DFT results

| Formula | Space group | Case | Functional | E_form [eV atom⁻¹] | measured |
|---|---|---|---|---|---|
| CsLiO | Pnma | - | HSE06+D3 | -1.53 | - |
| K2CdZnP2 | P-6m2 | - | r2SCAN | -0.50 | - |
| TaWSi4 | Cmmm | - | r2SCAN | -0.34 | - |
| ThSb | Fm-3m | - | PBE | -0.91 | - |
| LaIrSn | Pnma | - | r2SCAN | -0.87 | - |
| SrCu2O2 | I4_1/amd | nonmagnetic calculation | r²SCAN+rVV10 | -1.55 | - |
| CsAc2Ag5Au | P-6m2 | - | r2SCAN | -0.29 | - |
| PbInF7 | P-1 | - | r²SCAN+rVV10 | -2.41 | - |
| CeN | Fm-3m | - | PBE | -1.46 | formation enthalpy -326.6 kJ/mol, or -1.692 eV/atom (298 K) |
| Ce2N2Te | C2/m | - | r²SCAN+rVV10 | -1.78 | - |
| Sr4PdO6 | R-3c | - | r2SCAN | -2.44 | - |
| KCuSc2S4 | P21/m | - | r2SCAN | -1.74 | - |